{"compound": "ZnSb2O4", "space_group": "C2/m", "method": "HSE06 with spin-orbit coupling where it matters, over all directions", "mean electron effective mass [electron masses]": 0.57}
{"compound": "La3InPo6", "space_group": "Cmc2_1", "method": "r2SCAN meta-GGA", "density [g/cm³]": 7.40, "energy above competing phases [meV/atom]": 39, "cohesive energy [eV/atom]": 3.94}
{"compound": "Hg2SeS", "space_group": "P3m1", "method": "r2SCAN meta-GGA", "density [g/cm³]": 7.63, "energy above competing phases [meV/atom]": 20, "states at Fermi level [per eV per atom]": 0.01}
{"compound": "MgGeP2", "space_group": "P-4m2", "system": "temperature: 300", "method": "Boltzmann equation in r2SCAN", "mean lattice thermal conductivity in r2SCAN at 300 K [W/(m K)]": 30.7, "lattice thermal conductivity in its worst direction at 300 K by the Boltzmann equation in r2SCAN [W/(m K)]": 22.56, "ratio of the best direction's lattice thermal conductivity to the worst's at 300 K by the Boltzmann equation in r2SCAN": 1.54, "mean width of the phonons, as a share of their frequency, at 300 K by the Boltzmann equation in r2SCAN [%]": 0.67, "share of the lattice thermal conductivity that is tunnelling between modes at 300 K by the Boltzmann equation in r2SCAN [%]": 0.24}